Crystal  Symmetry  System  Functional  Remark  Result
AsBBaIr₂  I4mm  +3.6% shear deformation between [110] and [001]  GGA-PBEsol  -  DOS within ~0.2 eV of EF 0.275 states/eV per atom; strain energy 3.280 meV per atom; shear stress 1.550 GPa
BaGa₆Pd  P4/mmm  under biaxial strain of -1% in the (001) plane  DFT-LDA  doubtful  DOS within ~0.2 eV of EF 0.338 states/eV per atom
CdMg₅  Amm2  -  GGA-PBEsol  doubtful  DOS within ~0.2 eV of EF 0.344 states/eV per atom
Mg₅Zn₃  Cmmm  -  optPBE-vdW  -  DOS within ~0.2 eV of EF 0.366 states/eV per atom
VSnO2  R-3m  -  BLYP  -  DOS within ~0.2 eV of EF 0.966 states/eV per atom; mean Fermi velocity ⟨vF⟩ 2.048 10⁵ m/s; spin polarization around the Fermi energy 90.19 %; largest atomic spin magnetic moment 1.715 Bohr magnetons
BeCu3S4  P-43m  -  N12  -  DOS within ~0.2 eV of EF 0.558 states/eV per atom; modulus of rigidity (Hill average) 33.51 GPa; E_VRH 90.02 GPa; C11 127.5 GPa; C12 79.75 GPa; C44 42.08 GPa
Mg₆PtRh₂  P3̄m1  under biaxial strain of +2% in the (0001) plane  GGA-PBEsol  -  DOS within ~0.2 eV of EF 0.310 states/eV per atom; strain energy 7.870 meV per atom; mean biaxial stress (tension positive) 3.783 GPa
InPd₆Te  P4/mmm  -  r²SCAN-L  -  DOS within ~0.2 eV of EF 0.524 states/eV per atom
Zn3As2  R-3c  -  TM  -  DOS within ~0.2 eV of EF 0.059 states/eV per atom
Heusler AlNi₂Ti  -  -  r²SCAN  -  DOS within ~0.2 eV of EF 0.818 states/eV per atom; mean Fermi velocity ⟨vF⟩ 3.046 10⁵ m/s
C₂HfN₂Ti₃  Pmmm  under biaxial strain of -1% in the (001) plane  GGA-PBEsol  -  DOS within ~0.2 eV of EF 0.269 states/eV per atom; strain energy 3.991 meV per atom; mean biaxial stress (tension positive) -6.335 GPa
Sc₃Zn₄  I4/mmm  -  DFT-LDA  -  DOS within ~0.2 eV of EF 0.887 states/eV per atom
Y2Ni4In3  P-3m1  -  r²SCAN  -  DOS within ~0.2 eV of EF 0.578 states/eV per atom
Cu₂FeGa  P4/mmm  -  HSE  -  DOS within ~0.2 eV of EF 0.374 states/eV per atom; spin polarization around the Fermi energy -39.03 %; largest atomic spin magnetic moment 3.071 Bohr magnetons
Al₄CuRu  C2/m  -  WC  -  DOS within ~0.2 eV of EF 0.224 states/eV per atom
Co₅In₂Ni  R3m  +2% biaxial (101̄0) strain at constant perpendicular cell length  r²SCAN  -  DOS within ~0.2 eV of EF 0.813 states/eV per atom; spin polarization around the Fermi energy -58.16 %; largest atomic spin magnetic moment 2.148 Bohr magnetons; strain energy 9.804 meV per atom; mean biaxial stress (tension positive) 5.442 GPa
Au₄Ga₃Sb₃  P3m1  -  HISS  -  DOS within ~0.2 eV of EF 0.287 states/eV per atom
CaCuO2  Cmmm  -  r²SCAN+D3(BJ)  -  DOS within ~0.2 eV of EF 0.274 states/eV per atom
Hg₂SbZr  I4̄m2  under biaxial strain of -2.4% in the (001) plane  DFT-LDA  -  DOS within ~0.2 eV of EF 0.426 states/eV per atom; mean Fermi velocity ⟨vF⟩ 4.946 10⁵ m/s; strain energy 14.16 meV per atom; mean biaxial stress (tension positive) -4.926 GPa
Au₂Sn₂Sr  P4/nmm  at the lattice parameters of SrAu₂Zn₂  HISS+SOC  doubtful  DOS within ~0.2 eV of EF 0.317 states/eV per atom
MnPt2Ni3  Pmmm  at 12 GPa  GGA-PBEsol  doubtful  DOS within ~0.2 eV of EF 1.530 states/eV per atom
BiTa₅  Cmmm  -  BEEF-vdW  -  DOS within ~0.2 eV of EF 0.729 states/eV per atom
LiO₆RuSc₂  C2/m  -  GGA-PBEsol  -  DOS within ~0.2 eV of EF 0.143 states/eV per atom; spin polarization around the Fermi energy -29.33 %; largest atomic spin magnetic moment 1.871 Bohr magnetons
AgGaTi  P6₃/mmc  under biaxial strain of +1% in the (0001) plane  optB88-vdW  -  DOS within ~0.2 eV of EF 0.919 states/eV per atom
AlNi₂PtSc₄  R3̄m  -  r²SCAN+rVV10  -  DOS within ~0.2 eV of EF 0.613 states/eV per atom
Y2Co4Si3P  P4mm  +2% uniaxial strain along [110]  mBEEF  -  DOS within ~0.2 eV of EF 0.463 states/eV per atom; spin polarization around the Fermi energy 34.14 %; largest atomic spin magnetic moment 0.683 Bohr magnetons
CPV₃  Cmcm  under biaxial strain of +0.5% in the (001) plane  EV93  -  DOS within ~0.2 eV of EF 0.740 states/eV per atom
Ti4MoIr3  I4/mmm  -  r²SCAN  -  DOS within ~0.2 eV of EF 0.508 states/eV per atom; modulus of rigidity (Hill average) 79.18 GPa; E_VRH 213.3 GPa; C11 364.7 GPa; C12 164.5 GPa; C13 155.8 GPa
In2GaP2As  Immm  at 5 GPa  GGA-PBEsol  -  DOS within ~0.2 eV of EF 0.484 states/eV per atom
MoNi₂Ti₄W  P4/mmm  -  r²SCAN+rVV10  -  DOS within ~0.2 eV of EF 0.883 states/eV per atom
Cl₂HfI₄Zr  C2  under biaxial strain of -2% in the (001) plane  r²SCAN  doubtful  DOS within ~0.2 eV of EF 0.331 states/eV per atom
FeNSmTi₂  P4/mmm  P = 3 GPa  GGA-PBEsol  -  DOS within ~0.2 eV of EF 2.523 states/eV per atom; spin polarization around the Fermi energy 50.81 %; largest atomic spin magnetic moment 5.145 Bohr magnetons